Within GGA-PBEsol, a (0001) slab of Au2Cu3 in R-3m (d_slab = 3.6 Å) (remark: doubtful: the k-mesh, or the interpolation on it, may be too coarse) is found to have a density of states within about 0.2 eV of the Fermi energy of 0.522 states/eV per atom.

Within r²SCAN, Sc substituting for Cu (site 1 of 2) in kesterite Cu2ZnGeS4 in I-4 (1 in 8) is found to have a lattice parameter a of 5.373 Å, a lattice parameter c of 10.70 Å, an average distance from the dopant site to its 4 nearest neighbors of 2.450 Å and a per-atom volume change ΔV/V0 of 4.159 %.

A (100) slab of YNiGe2 in Cmcm (d_slab = 8.1 Å) was studied in r2SCAN+rVV10, where its WF equals 4.1 eV.

Within GGA-PBEsol, YbPdPb in P-62m (remark: doubtful: the average over energy may be far from the value at the Fermi level itself, and can even change the other way) is found to have a density of states within about 0.4 eV of the Fermi energy of 4.259 states/eV per atom.

Within r²SCAN, the Pb(Al) defect in In2AlPSb2 in I-4m2 (site fraction 1/5) is found to have a lattice parameter a of 4.426 Å, a lattice parameter c of 18.84 Å, an average distance from the dopant site to its 4 nearest neighbors of 2.935 Å and a per-atom volume change ΔV/V0 of 2.799 %.

A (010) slab of Ga3AlSeTe5 in Cm (d_slab = 6.2 Å) was studied in GAM (remark: doubtful: it includes the strain energy of another functional's geometry), where its γ_surf equals 0.2 J m-2.

N substituting for O (4-fold site) in SrAuO2 in C2/m (1 in 12) was studied in MS-PBEl, where its calculated maximum bandgap in the neighbourhood of the Fermi energy equals 1.166 eV and its calculated HOMO-LUMO gap equals 1.166 eV.

Within r²SCAN, Zn3SSe2 in Cc is found to have a hole effective mass (harmonic mean over directions) of 0.321 m_e.

Within r²SCAN, a (001) slab of silver(I) selenate in Fddd (d_slab = 12.5 Å) is found to have an ionization potential (IP) of 6.5 eV.

BaPdSi3 in I4mm was studied in HSE, where its calculated band gap equals 0.0 eV.

Within r²SCAN, Pd4Sn in Fdd2 is found to have a lattice parameter a of 9.657 Å, a cell parameter along the b axis of 13.60 Å and a lattice parameter c of 4.880 Å.

Within GGA-PBEsol, a (110) slab of Ca2LaCu4Ga2 in C2/m (d_slab = 7.8 Å) is found to have a γ_surf of 1.1 J m-2.

Within GGA-PBEsol, a (11-20) slab of ZrFeSb in P63mc (d_slab = 8.6 Å) (remark: doubtful: the cells may be in different spin or electronic states, so their differences needn't come from the stated change) is found to have a density of states within about 0.2 eV of the Fermi energy of 0.965 states/eV per atom and a spin polarisation in the vicinity of the Fermi level of 14.16 %.

A sheet of SnP2O6F2 in P-3 (2 layers) was studied in r²SCAN, where its electron affinity (EA) equals 3.4 eV.

The V(N) (q = 0) defect (site 1 of 4) in GaAl5N4P2 in P3m1 (supercell size: 36 atoms, reference: pure elements) was studied in r2SCAN+rVV10, where its formation enthalpy equals 5.7 eV.

epsilon-FeSi-type nickel monosilicide was studied in AM05, where its density of states within about 0.4 eV of the Fermi energy equals 0.355 states/eV per atom.

Within r²SCAN, Al-site vanadium in rhombohedral BiAlO3 (12.5% V doping) is found to have a net spin magnetic moment per cell of 2 Bohr magnetons and a largest local spin magnetic moment μ_spin of 1.612 Bohr magnetons.

The Ge(Co) defect (site 1 of 2) in orthorhombic dicobalt silicide (site fraction 1/16) was studied in GGA-PBEsol, where its lattice parameter a equals 4.806 Å, its cell parameter along the b axis equals 3.691 Å, its lattice parameter c equals 7.064 Å, its average distance from the dopant site to its 13 nearest neighbors equals 2.543 Å and its per-atom volume change ΔV/V0 equals 1.847 %.

InGa2N2As in P3m1 was studied in HSE (remark: doubtful: it includes the strain energy of another functional's geometry), where its formation enthalpy equals -0.1 eV/atom.

The (010) surface of PtNi5Al6 in Cmmm (18.5 Å film) was studied in GGA-PBEsol, where its calculated band gap equals 0.0 eV.

Within SevenNet-0 (machine-learned potential), a (11-20) slab of Co2NiCu3 in P3m1 (d_slab = 3.7 Å) is found to have a γ_surf of 1.9 J m-2.

A (11-20) slab of MgLa2MnO6 in R-3 (d_slab = 11.0 Å) was studied in HISS, where its ionization potential (IP) equals 7.6 eV.

YPt2GaGe in P4/nmm was studied in SevenNet-l3i5 (machine-learned potential) (remark: doubtful: it relaxed to a cell whose proportions differ from the given one's by over 8%), where its Hill shear modulus equals 21.59 GPa, its VRH Young's modulus equals 61.20 GPa, its stiffness matrix element C11 equals 129.3 GPa, its stiffness matrix element C12 equals 110.6 GPa, its stiffness matrix element C13 equals 117.6 GPa and its stiffness matrix element C33 equals 193.4 GPa.

Within HSE, a (110) slab of Ni4CuAl3 in P4/mmm (d_slab = 6.1 Å) is found to have a calculated band gap of 0.0 eV.

The Li(Pd) defect (site 1 of 3) in Mg2Pd8Zn in P4/mmm (site fraction 1/32) was studied in GGA-PBEsol, where its substitutional energy equals -0.4 eV.

Within MACE-MPA-0 (machine-learned potential), LiZrCu3Au in R3m is found to have a Debye temperature derived from elastic moduli of 288.9 K.

Within SevenNet-l3i5 (machine-learned potential), the V(Ta) (q = 0) defect in Ti5TaAl2C4 in P-3m1 (supercell size: 48 atoms, reference: pure elements) is found to have a formation enthalpy of 5.5 eV.

Within r²SCAN, In substituting for Sb in HfTiSb in P4/nmm (1 in 8) is found to have a substitutional energy of 1.1 eV.

Within HSE, the N(S) defect (4-fold site) in trivanadium tetrasulfide in P63/m (site fraction 1/16) is found to have a density of states within about 0.4 eV of the Fermi energy of 0.214 states/eV per atom.

The V(Rh) (q = 0) defect (site 2 of 2) in MgRh2Ni in I-4m2 (32-atom host supercell) was studied in r2SCAN+rVV10 (remark: doubtful: the average over energy may be far from the value at the Fermi level itself, and can even change the other way), where its density of states within about 0.4 eV of the Fermi energy equals 1.004 states/eV per atom.

The Ba(Rb) defect in RbBeCl3 in C2/m (site fraction 1/6) was studied in r²SCAN, where its net spin magnetic moment per cell equals 1 Bohr magnetons and its largest local spin magnetic moment μ_spin equals 0.287 Bohr magnetons.

Within BEEF-vdW, the Br(Se) defect (site 1 of 2) in Hg2Zn3S3Se2 in R3m (site fraction 1/8) (remark: doubtful: it includes the strain energy of another functional's geometry) is found to have a substitutional energy of -0.1 eV.